Calculated properties

Task: estimate the PBEsol result for an ultrathin sheet of Ge$_2$CO$_2$ (strained -3% along both in-plane axes).
Answer: ionization potential (IP) 7.53 eV